Task: estimate the r2SCAN meta-GGA result for the yttrium hafnium niobium oxide YHf2NbO8 (space group Cm, No. 8).
Answer: net spin moment 0.00 Bohr magnetons per atom

Task: estimate the r2SCAN+D4 result for As6O5Cl8 (space group P1, No. 1).
Answer: net spin moment 0.00 Bohr magnetons per atom

Q: What does r2SCAN+rVV10 give for BiSiS3 (space group P2_1/c, No. 14)?
A: The net spin moment is 0.00 Bohr magnetons per atom.

Task: estimate the r2SCAN meta-GGA result for barium titanate (space group P-3m1, No. 164).
Answer: net spin moment 0.00 Bohr magnetons per atom

Task: estimate the r2SCAN meta-GGA result for Al3BC (space group Pnma).
Answer: net spin moment 0.00 Bohr magnetons per atom

Q: What does r2SCAN+rVV10 give for CaCoSi2O6 (space group C2/c, No. 15)?
A: The net spin moment is 0.00 Bohr magnetons per atom.

Q: What does r2SCAN meta-GGA give for Tl(PF6)Kr2 (space group Fm-3m, No. 225)?
A: The net spin moment is 0.00 Bohr magnetons per atom.

Task: estimate the DFT (PBE) result for Ag4GeTe3 (space group R-3m, No. 166).
Answer: net spin moment 0.00 Bohr magnetons per atom

Q: What does r2SCAN meta-GGA give for the manganese cobalt boride MnCoB (space group Pbam, No. 55)?
A: The net spin moment is 1.33 Bohr magnetons per atom.

Task: estimate the r2SCAN+rVV10 result for CsKPa2Se6 (space group Fm-3m).
Answer: net spin moment 0.00 Bohr magnetons per atom

Q: What does r2SCAN meta-GGA give for the magnesium ruthenium silicide MgRuSi (space group P4/nmm, No. 129)?
A: The net spin moment is 0.00 Bohr magnetons per atom.

Q: What does r2SCAN+rVV10 give for AlPO3 (space group R-3)?
A: The net spin moment is 0.00 Bohr magnetons per atom.

Task: estimate the r2SCAN+rVV10 result for the aluminum chloride Al3Cl (space group P3m1, No. 156).
Answer: net spin moment 0.00 Bohr magnetons per atom

Q: What does r2SCAN+rVV10 give for La6Sn3I2Cl4 (space group P-3m1, No. 164)?
A: The net spin moment is 0.00 Bohr magnetons per atom.

Q: What does r2SCAN+rVV10 give for wurtzite cadmium selenide?
A: The net spin moment is 0.00 Bohr magnetons per atom.

Q: What does r2SCAN meta-GGA give for LiAlSeBr2 (space group C222_1, No. 20)?
A: The net spin moment is 0.00 Bohr magnetons per atom.